{"compound": "orthorhombic TiV2O4", "space_group": "#62", "method": "r2SCAN+U", "net magnetic moment per magnetic atom with unconstrained spin directions [Bohr magnetons]": 0.00}
{"compound": "rhombohedral MnTcO3", "space_group": "#148", "method": "r2SCAN+U", "net magnetic moment per magnetic atom with unconstrained spin directions [Bohr magnetons]": 1.00}
{"compound": "orthorhombic MoOF", "space_group": "#31", "method": "r2SCAN+U", "net magnetic moment per magnetic atom with unconstrained spin directions [Bohr magnetons]": 0.00}
{"compound": "rhombohedral Sc3MoO6", "space_group": "#148", "method": "r2SCAN+U", "net magnetic moment per magnetic atom with unconstrained spin directions [Bohr magnetons]": 0.00}
{"compound": "trigonal Ag11Mg11Fe3AlO3F39", "space_group": "#143", "method": "r2SCAN meta-GGA", "net magnetic moment per magnetic atom with unconstrained spin directions [Bohr magnetons]": 1.67}
{"compound": "Mn3O4", "space_group": "I41/amd", "method": "r2SCAN+U", "net magnetic moment per magnetic atom with unconstrained spin directions [Bohr magnetons]": 0.00}
{"compound": "triclinic Cu2FeRh3O7", "space_group": "#2", "method": "r2SCAN+U", "net magnetic moment per magnetic atom with unconstrained spin directions [Bohr magnetons]": 0.00}
{"compound": "KFePdF6", "space_group": "I4/mmm", "method": "r2SCAN+U", "net magnetic moment per magnetic atom with unconstrained spin directions [Bohr magnetons]": 0.00}
{"compound": "trigonal MnAlSiPS3", "space_group": "#156", "method": "r2SCAN+rVV10", "net magnetic moment per magnetic atom with unconstrained spin directions [Bohr magnetons]": 0.00}
{"compound": "trigonal FeMoO3", "space_group": "#163", "method": "r2SCAN+U", "net magnetic moment per magnetic atom with unconstrained spin directions [Bohr magnetons]": 0.00}
{"compound": "rhombohedral KBa2SrCrTiRu2O12", "space_group": "#160", "method": "r2SCAN meta-GGA", "net magnetic moment per magnetic atom with unconstrained spin directions [Bohr magnetons]": 0.00}
{"compound": "cubic Sr2CuSbO6", "space_group": "#225", "method": "r2SCAN+U", "net magnetic moment per magnetic atom with unconstrained spin directions [Bohr magnetons]": 0.00}
{"compound": "AgFe2OF5", "space_group": "Pmma", "method": "r2SCAN+U", "net magnetic moment per magnetic atom with unconstrained spin directions [Bohr magnetons]": 0.00}
{"compound": "Cu5MnRh6O13", "space_group": "P-6m2", "method": "r2SCAN+U", "net magnetic moment per magnetic atom with unconstrained spin directions [Bohr magnetons]": 0.00}
{"compound": "LaMo2O6", "space_group": "P21", "method": "r2SCAN+U", "net magnetic moment per magnetic atom with unconstrained spin directions [Bohr magnetons]": 0.00}
{"compound": "triclinic RhMo3O12", "space_group": "#1", "method": "r2SCAN+U", "net magnetic moment per magnetic atom with unconstrained spin directions [Bohr magnetons]": 0.00}
{"compound": "rhombohedral Bi6IrO12", "space_group": "#148", "method": "r2SCAN meta-GGA", "net magnetic moment per magnetic atom with unconstrained spin directions [Bohr magnetons]": 0.00}
{"compound": "orthorhombic LaFeO3", "space_group": "#63", "method": "r2SCAN meta-GGA", "net magnetic moment per magnetic atom with unconstrained spin directions [Bohr magnetons]": 0.00}
{"compound": "hexagonal CuFeRh2O5", "space_group": "#187", "method": "r2SCAN+U+rVV10", "net magnetic moment per magnetic atom with unconstrained spin directions [Bohr magnetons]": 0.00}
{"compound": "monoclinic La5Ta2O12", "space_group": "#12", "method": "r2SCAN meta-GGA", "net magnetic moment per magnetic atom with unconstrained spin directions [Bohr magnetons]": 0.00}
{"compound": "monoclinic LaTaTcO6", "space_group": "#12", "method": "r2SCAN meta-GGA", "net magnetic moment per magnetic atom with unconstrained spin directions [Bohr magnetons]": 0.00}
{"compound": "monoclinic Cs2Ag3ZrF12", "space_group": "#5", "method": "r2SCAN meta-GGA", "net magnetic moment per magnetic atom with unconstrained spin directions [Bohr magnetons]": 0.00}
{"compound": "trigonal SrGeIrO6", "space_group": "#149", "method": "r2SCAN meta-GGA", "net magnetic moment per magnetic atom with unconstrained spin directions [Bohr magnetons]": 0.00}
{"compound": "Th2W2O7", "space_group": "Fd-3m", "method": "r2SCAN+U", "net magnetic moment per magnetic atom with unconstrained spin directions [Bohr magnetons]": 0.00}